First-principles data

Ba2BiTaO6 (C2/m)
functional: DFT (r2SCAN)
density: 8.01 g/cm³
energy above competing phases: 10 meV/atom
cohesive energy: 5.91 eV/atom

YZr3N (Pmn21)
functional: DFT (r2SCAN)
density: 5.98 g/cm³
energy above competing phases: 78 meV/atom
cohesive energy: 5.95 eV/atom
states at Fermi level: 0.71 per eV per atom

Na2GeTeO6 (No. 163)
functional: DFT (r2SCAN)
density: 4.75 g/cm³
energy above competing phases: -47 meV/atom
cohesive energy: 4.22 eV/atom

Zr3NiO (No. 63)
functional: r²SCAN+rVV10
density: 7.28 g/cm³
energy above competing phases: -25 meV/atom
cohesive energy: 6.57 eV/atom
states at Fermi level: 0.62 per eV per atom

La3AlC3 (No. 51)
functional: DFT (r2SCAN)
density: 5.18 g/cm³
energy above competing phases: -14 meV/atom
cohesive energy: 5.83 eV/atom
states at Fermi level: 0.48 per eV per atom

Fe6Ga2Al (No. 164)
functional: DFT (r2SCAN)
density: 7.45 g/cm³
energy above competing phases: 75 meV/atom
cohesive energy: 4.22 eV/atom
states at Fermi level: 0.51 per eV per atom

V72AlGe23N24 (No. 42)
functional: DFT (r2SCAN)
density: 6.69 g/cm³
energy above competing phases: 22 meV/atom
cohesive energy: 5.34 eV/atom
states at Fermi level: 0.61 per eV per atom

Ba2CoO4 (No. 62)
functional: DFT (r2SCAN)
density: 5.62 g/cm³
cohesive energy: 5.17 eV/atom

Bi8ScIr7O32 (P1)
functional: r²SCANh
density: 9.75 g/cm³
energy above competing phases: 51 meV/atom

DyMn6Ge6 (P6/mmm)
functional: DFT (r2SCAN)
density: 8.15 g/cm³
energy above competing phases: 30 meV/atom
states at Fermi level: 0.25 per eV per atom

Ge5Te6 (No. 12)
functional: DFT (r2SCAN)
density: 6.19 g/cm³
energy above competing phases: 73 meV/atom
cohesive energy: 2.99 eV/atom
states at Fermi level: 0.56 per eV per atom

Y4CSe3 (I4/mmm)
functional: DFT (r2SCAN)
density: 5.60 g/cm³
energy above competing phases: 101 meV/atom
cohesive energy: 5.61 eV/atom
states at Fermi level: 0.34 per eV per atom